{"compound": "ordered Hf₀.₅Ti₀.₅TaO₄", "space_group": "P2/m", "method": "DFT (LDA)", "density of states within about 0.4 eV of the Fermi energy [states/eV per atom]": 0.442, "spin polarization P close to the Fermi level [%]": 32.78, "largest local magnetic moment (spin contribution) [μ_B]": 0.785}
{"compound": "CGe₁₀Si", "space_group": "Cm", "system": "at 1 GPa", "method": "GFN1-xTB (tight binding)", "density of states within about 0.4 eV of the Fermi energy [states/eV per atom]": 0.119}
{"compound": "CoO₆PdSr", "space_group": "P3̄1m", "system": "+2% axial strain in the [0001] direction", "method": "DFT (PBEsol)", "remark": "doubtful: a missing or small moment may come from starting with too little spin, or none", "density of states within about 0.4 eV of the Fermi energy [states/eV per atom]": 0.688, "spin polarization P close to the Fermi level [%]": -19.93}
{"compound": "ordered Zr₀.₅Ti₀.₅VPd₆", "space_group": "I4/mmm", "method": "DFT (r2SCAN)", "density of states within about 0.4 eV of the Fermi energy [states/eV per atom]": 0.492, "largest local magnetic moment (spin contribution) [μ_B]": 1.744}
{"compound": "Br₂Cl₂CuInTl", "space_group": "I4mm", "method": "DFT (r2SCAN)", "density of states within about 0.4 eV of the Fermi energy [states/eV per atom]": 0.412}
{"compound": "Al₃GeSc₂Si", "space_group": "P1", "method": "OFR2", "density of states within about 0.4 eV of the Fermi energy [states/eV per atom]": 0.305}
{"compound": "C₄Nb₆TaW", "space_group": "P3m1", "system": "at 4 GPa", "method": "r²SCAN+SOC", "density of states within about 0.4 eV of the Fermi energy [states/eV per atom]": 0.374}
{"compound": "Ag₃BaGa₄PdSr", "space_group": "I2₁2₁2₁", "system": "+4.5% axial strain in the [001] direction", "method": "N12", "density of states within about 0.4 eV of the Fermi energy [states/eV per atom]": 0.548}
{"compound": "AsNiV", "space_group": "Pnma", "system": "+2% axial strain in the [100] direction", "method": "MGGAC", "density of states within about 0.4 eV of the Fermi energy [states/eV per atom]": 0.576}
{"compound": "CuAu3Ag2In4Sn2", "space_group": "Fmm2", "method": "HISS", "remark": "doubtful", "density of states within about 0.4 eV of the Fermi energy [states/eV per atom]": 0.341}
{"compound": "SrMg2Pt4Si4", "space_group": "I-42m", "system": "at 5 GPa", "method": "rev-vdW-DF2", "density of states within about 0.4 eV of the Fermi energy [states/eV per atom]": 0.282}
{"compound": "Cu₄La₃Sn₄", "space_group": "I4̄3m", "method": "DFT (LDA)", "density of states within about 0.4 eV of the Fermi energy [states/eV per atom]": 0.634}